Computed values

compound & space group & case & method & result \\
\hline
PbTi3O7 & P21/m & Ge substituting for Pb, 1 in 4 & HSE06 hybrid DFT & theoretical widest DOS gap near the Fermi level E$_F$ 2.620 eV; theoretical gap between the highest occupied and lowest unoccupied levels 2.620 eV \\
NiGeP$_3$ & Cc & (0 1 0) face, 21.1 Å thick & r²SCAN+rVV10 & vacuum work function 4.60 eV \\